Simulation summary

GaInLiNaS4 (space group I-4)
functional: PBEsol
total (electronic + ionic) dielectric constant: 7.9

NbZr4N5 (space group R-3m), neutral interstitial H atom, 30-atom supercell, referenced to the pure elements
functional: r2SCAN+SOC
formation enthalpy: 1.37 eV

ZnAu2Pd9 (space group P4/mmm)
functional: r2SCAN
density of states within about 0.4 eV of the Fermi energy: 0.996 states/eV per atom

KBaSb (space group F-43m), (110) surface, 17.3 Å film
functional: LAK
valence band maximum below the vacuum level: 3.18 eV

CuGa2PSe2 (space group I-4m2)
functional: TM
average volume per atom: 21.0 Å³ per atom

Fe3Ru3V2 (space group R3m), Os dopant on a Fe site (next to 1 Fe, 7 Ru and 6 V), sublattice concentration 1/12
functional: PBEsol
substitution energy E_sub: 1.06 eV

CdC4N2H4Cl2(100) surface (space group C2/m), 5.8 Å thick
functional: MS-B86bl
remark: doubtful: it includes the strain energy of another functional's geometry
surface energy σ: -0.01 J/m^2

Ti6As2O (space group C2/m)
functional: WC
density of states within about 0.4 eV of the Fermi energy: 0.723 states/eV per atom

GaMn8Ge3 (space group Amm2)
functional: SevenNet-l3i5 (machine-learned potential)
remark: doubtful: it relaxed to a cell whose proportions differ from the given one's by over 8%
heat of formation: -0.10 eV atom⁻¹

NiCoCuO4 (space group Imma), neutral Co vacancy, supercell of 28 atoms
functional: PBEsol+SOC
highest spin moment of any atom: 0.543 μ_B
maximum magnitude of the site-projected orbital moment: 0.025 μ_B

Cd2Mg2Te3S (space group Cm)
functional: SOGGA
bulk modulus B_0: 43 GPa

CaVGe3 (space group P63/mmc), (11-20) surface, 9.2 Å film
functional: PBEsol
total magnetic moment per atom: 0.12 μB per atom

Co5Rh3Ir2 (space group P3m1)
functional: LDA
heat of formation: 0.08 eV atom⁻¹

Mg3Hf2TiN6 (space group C2/m)
functional: PBEsol
transverse elastic wave velocity in the polycrystal: 4.468 km s⁻¹
θ_D from the mean sound velocity: 667.5 K

Ga2In3AsSb4 (space group Cm)
functional: r2SCAN
heat of formation: -0.26 eV atom⁻¹

AlSc3O6 (space group C2/m), Ti dopant on a Sc site (5-fold site), sublattice concentration 1/12
functional: PBEsol
total spin moment per cell: 1 μ_B
highest spin moment of any atom: 0.634 μ_B

CuIrLa2Mg4 (space group Amm2), neutral interstitial O atom, 24-atom supercell, referenced to the pure elements
functional: HSE06
remark: doubtful: it includes the strain energy of another functional's geometry
formation enthalpy: -4.59 eV

InAl5 (space group P4/mmm), neutral Al vacancy (site 3 of 3), 54-atom cell
functional: r2SCAN+D3(BJ)-ATM
remark: doubtful
density of states within about 0.4 eV of the Fermi energy: 0.349 states/eV per atom

BaRb2O2 (space group C2/m), La dopant on a Ba site, sublattice concentration 1/7
functional: vdW-DF
remark: doubtful: it includes the strain energy of another functional's geometry
substitution energy E_sub: -1.95 eV

Al3Rh2Nb, slab cut parallel to the (110) plane, ca. 8 Å thick, in the ordered crystal's own setting, outermost Al sites occupied by Ti
functional: r2SCAN
vacuum work function: 4.61 eV

Sr2LuNbO6 (space group P21/c), (010) surface, 11.6 Å film
functional: PBEsol
calculated electronic band gap: 2.94 eV

Pd3TiCa2Sb4 (space group C222), P dopant on a Sb site (site 1 of 3), sublattice concentration 1/12
functional: PBEsol
unit-cell edge length a: 6.186 angstrom
b-axis lattice constant: 6.216 angstrom
unit-cell edge length c: 11.40 angstrom
average distance from the dopant site to its 4 nearest neighbors: 2.451 angstrom
relative variation of the volume per atom: -1.873 %

OsCrTlO6(11-20) surface (space group P312), 10.2 Å thick
functional: PET-OMat-S (machine-learned potential)
surface energy σ: 0.30 J/m^2

HgNaCsTe2 (space group C2/m), S dopant on a Te site, sublattice concentration 1/12
functional: HSE06
unit-cell edge length a: 7.182 angstrom
b-axis lattice constant: 16.21 angstrom
unit-cell edge length c: 6.987 angstrom
mean shortest interatomic distance from the doping site: 2.337 angstrom
relative variation of the volume per atom: -1.557 %

FeRuSrGe2(100) surface (space group I-4m2), 8.2 Å thick
functional: r2SCAN
density of states within about 0.2 eV of the Fermi energy: 0.536 states/eV per atom
spin polarization near E_F: -10.69 %
highest spin moment of any atom: 2.713 μ_B

WNbTa4 (space group P4/mmm)
functional: PET-MAD-S 1.6 (machine-learned potential)
average volume per atom: 17.7 Å³ per atom

BiMnS2Br(100) surface (space group C2/m), 18.7 Å thick
functional: r2SCAN
remark: not the ground state
total magnetic moment per atom: 1.00 μB per atom

Si2GeSn (space group Imm2), neutral Ge vacancy, supercell of 32 atoms
functional: HSE06
density of states within about 0.4 eV of the Fermi energy: 0.164 states/eV per atom

AgAu3 (space group Pmm2), neutral Ag vacancy, supercell of 32 atoms, under silver-rich conditions
functional: r2SCAN
formation enthalpy: 0.65 eV

MnCo2Al (space group Fm-3m), Sn substituting for Co, 1 in 16
functional: PBEsol
unit-cell edge length a: 5.692 angstrom
average distance from the dopant site to its 8 nearest neighbors: 2.593 angstrom
relative variation of the volume per atom: 3.619 %

AlPd2Pt (space group I4/mcm)
functional: r2SCAN
heat of formation: -0.69 eV atom⁻¹

ZnCd2Mg3S6 (space group P3m1), neutral interstitial H atom, supercell of 48 atoms
functional: HSE06
calculated widest DOS gap near the Fermi level E_F: 1.854 eV
calculated HOMO-LUMO gap: 0.000 eV